| Compound | Case | Functional | Remark | In 1s BE shift (initial state only) vs. mean In BE of the defect-free film [eV] | Initial-state In 1s core-level binding energy shift relative to the same atom in the defect-free structure [eV] |
|---|---|---|---|---|---|
| amorphous In-Ga oxide (In:Ga = 2:1) | In atom (bonded to 6 O; to 5 O without the defect; 2.70 Å from the defect) at interstitial H (charge +1; as a hydroxyl; nearest metals Ga at 2.4 Å, In at 2.6 Å, Ga at 2.7 Å, In at 2.7 Å and Ga at 2.8 Å) | DFT (r2SCAN) | not checked against measurements; a learned potential made the glass; without the cell's charged background, about 0.2 eV higher per unit of positive charge; with the core hole its sign may differ | 0.24 | 0.28 |